| Compound | Space group | Case | Functional | Remark | Result |
|---|---|---|---|---|---|
| the gas-phase dissociative electron attachment e⁻ + CoCp(N2) → Co(N2)⁻ + Cp | - | - | ωB97M-V//ωB97X-D3(BJ) | not checked against measurements | thermochemical onset at 0 K 3.12 eV |
| ZrSiO4 | I41/amd | Al on Si's site, charge -1, atom: Si with 4 O at 1.62 to 1.63 Å, 3.6 Å from the defect | r²SCAN ΔSCF | such values missed their lab check; the frozen core may make Si's shifts 10 to 20% too large | Si 2p core-level shift relative to the perfect crystal -0.25 eV; Si 2p initial-state CLS vs. defect-free bulk -0.24 eV; ΔEB(Si 2p) due to final-state effects (vs. the pristine host) -0.01 eV |
| amorphous InGaZnO4 | - | Zn atom (with a share of the trapped electrons; neighbours O at 1.97 and 2.07 Å; H at 2.02 Å; nearest metal In at 2.75 Å; 1.91 Å from the defect) at an O vacancy holding one H (charge -1; as H on metal; the missing O was bonded to 1 Ga and 2 Zn; nearest metals Ga at 1.7 Å, Zn at 1.9 Å, Zn at 2.1 Å, Ga at 3.2 Å and Ga at 3.6 Å) | r²SCAN | not checked against measurements; a learned potential made the glass; it may ionize in a larger cell; metals trap two of the electrons, and in HSE06 such forms are almost never as stable as charge +1; without the cell's charged background, about 0.2 eV higher per unit of positive charge; with the core hole its sign may differ | initial-state ΔBE(Zn 1s) vs. the Zn mean in the defect-free film 0.89 eV; Zn 1s binding energy shift in the initial-state approximation, relative to the same atom without the defect 1.18 eV |
| polar orthorhombic Hf0.5Zr0.5O2 (space group 29) with cation-site Sm at 6.25% and compensating O vacancies on 1.56% of the O sublattice | - | no applied stress, one quasirandom Hf15Zr15Sm2O63 supercell, single-domain homogeneous reversal, Pbcm-mediated, O crossing from one side of the cation planes to the other | r²SCAN+rVV10 | 4f levels left out | volume per cation at the transition state 33.29 Å3; calculated band-gap energy (at the transition state) 3.9 eV |